Calculated properties

Within r2SCAN+rVV10 shifted to the HSE06 gap, AgC2S2O6F6 (P-1) is found to have a refractive index n for 589 nm light polarised at 44° to the c axis of 1.59, a refractive index n for 589 nm light polarised at 48° to the c axis of 1.93 and a principal refractive index at 589 nm (6° from a) of 2.90.
rubidium silver telluride (RbAg3Te2) (C2/m) was studied in r2SCAN+rVV10 shifted to the HSE06 gap, where its refractive index nb at 589 nm equals 2.97, its refractive index nearly perpendicular to (100) at a wavelength of 589 nm equals 3.09 and its refractive index n for 589 nm light polarised at 9° to the c axis equals 3.50.
Within r2SCAN shifted to the HSE06 gap, CsNb(PO4)2 (C2/m) is found to have a refractive index n for 589 nm light polarised at 25° to the c axis of 1.75, a refractive index nb at 589 nm of 1.76 and a principal refractive index at 589 nm (28° from a) of 1.79.
strontium indium selenide (SrIn4Se7) (Pmn21) was studied in r2SCAN+rVV10 shifted to the HSE06 gap, where its refractive index at 589 nm for light polarized along a equals 2.88, its refractive index nb at 589 nm equals 2.81 and its refractive index n in the crystallographic c direction at λ = 589 nm equals 2.68.